Simulation summary

At the PBEsol level, Fe₃CoNi₄B₄ [Amm2, no. 38] shows a density of states within about 0.4 eV of the Fermi level of 0.890 states/eV per atom, a spin polarisation near the Fermi level of -21.64 %, a largest spin moment on one atom of 1.705 μB and an energy of mixing from FeNiB and CoNiB in the Fmmm structure of 3.786 meV/atom.